Task: estimate the DFT (PBEsol) result for TeSe3O [P1, No. 1] (ε_biax = +1.5% in the (001) plane).
Answer: longest Se bond length in the first coordination shell 2.796 Å and relative change in the (001) interplanar spacing -0.647 %

Q: What does HSE06+D3 give for TiSeS4 [P2/m, No. 10] (ε_biax = -1.2% in the (100) plane)?
A: The longest Se bond length in the first coordination shell is 2.447 Å and the relative change in the (100) interplanar spacing is 0.644 %.